First-principles data

Compound, Symmetry, Theory, Remark, Top optical phonon [cm-1]
GaBP₂, #115, PBEsol, without LO-TO splitting, 675
Pb₂MgS₂Se, #156, PET-OMAD-S (machine-learned potential), without LO-TO splitting, 268